Simulation summary

## CrLiSe2, (11-20)-oriented slab, about 7 Å thick ({110} on the underlying cubic axes)
r2SCAN results
electron affinity: 4.65 eV

## η-UO3(100), 13.0 Å film
PBEsol+U results
electron affinity: 4.38 eV

## ordered Sn0.5Ge0.5S0.5Se0.5 [P2_1/m], isolated sheet, 2 layers
SCAN results
electron affinity: 3.86 eV

## AuSbS2(100) [P-1], 10.7 Å film
HSE06 results
electron affinity: 4.01 eV

## FeTlBr3(001) [Pnma], 15.1 Å film
r2SCAN+rVV10 results
electron affinity: 3.88 eV

## SrGaAlSe4 [P4/nbm], (101) surface, 7.2 Å film
r2SCAN results
electron affinity: 3.48 eV

## Zn2HgS3, (11-20)-oriented slab, about 8 Å thick (on the ordered crystal's own axes), with Te for the outermost S
PBEsol results
electron affinity: 3.90 eV

## Na2KSb, (110)-oriented slab, about 8 Å thick, with Li for the outermost Na
HISS+SOC results
electron affinity: 2.71 eV

## ordered RbAuSe0.5Te0.5(010) [Amm2], 14.0 Å film
HSE06 results
remark: doubtful: the cells may differ in a second way, such as a distortion that only some of them made, so their differences needn't come from the stated change
electron affinity: 2.34 eV

## ordered Mg0.2Cd0.8O, (001)-oriented slab, about 9 Å thick, with Zn for the outermost Cd
HSE06 results
electron affinity: 4.47 eV

## PtCaH4, (001)-oriented slab, about 10 Å thick (on the ordered crystal's own axes)
PBEsol results
electron affinity: 4.59 eV

## LiNaTe(010) [Pnma], 9.1 Å film
HSE06 results
electron affinity: 2.22 eV

## ordered GeS0.4Se0.4Te0.2(11-20) [R3m], 5.9 Å film
HSE06 results
electron affinity: 4.07 eV

## FrCrSe2, (11-20) film, about 8 Å thick (on the ordered crystal's own axes)
HISS results
electron affinity: 2.56 eV

## ZrO2(001) [C2/m], 13.0 Å film
PBEsol results
electron affinity: 3.99 eV
experiment: ZrO2 (phase not stated): electron affinity = 2.5 eV

## Rb2TeO2F4(101) [I4/m], 5.1 Å film
r2SCAN+D4 results
electron affinity: 2.22 eV

## GaAlP2 [C2/m], (100) surface, 6.4 Å film
PBEsol results
electron affinity: 3.32 eV

## NiGeO3(11-20) [R-3], 9.9 Å film
r2SCAN results
electron affinity: 5.19 eV

## Li2RbF3(100) [Immm], 5.8 Å film
HISS results
electron affinity: 0.74 eV

## Ga2Si2O7(110) [C2/m], 14.5 Å film
TM results
electron affinity: 4.62 eV

## ordered Hg0.2Zn0.8Te(100) [I-4m2], 8.7 Å film
r2SCAN results
electron affinity: 3.67 eV

## MoRb2O2S2(001) [C2/c], 12.7 Å film
r2SCAN+SOC results
electron affinity: 3.32 eV

## Gd2OS2(010) [P2_1/c], 10.4 Å film
r2SCAN results
electron affinity: 3.45 eV

## Ag2MgGeS4(100) [I-4], 11.3 Å film
r2SCAN+rVV10 results
electron affinity: 4.64 eV

## SrS3 [Aea2], (010) surface, 12.1 Å film
LDA results
electron affinity: 3.87 eV

## MoSeTe [Pnnm], isolated sheet, 1 layer
r2SCAN results
electron affinity: 3.69 eV

## Ca2MnBr6, sheet
HSE06 results
electron affinity: 2.89 eV

## Cs2SCl4Br2(101) [I4/mmm], 11.9 Å film
HSE06 results
electron affinity: 3.61 eV

## CuPdBr6 [C2/m], isolated sheet, 2 layers
HSE12 results
electron affinity: 5.67 eV

## Cu2SiS3 [Cmc21], (100) surface, 10.8 Å film
HSE06 results
electron affinity: 3.14 eV

## RbCs2AsF6(110) [Fm-3m], 13.3 Å film
r2SCAN-L results
electron affinity: 0.81 eV

## ordered Mg0.25Zn0.75S(010) [Cm], 9.6 Å film
PBEsol results
electron affinity: 3.46 eV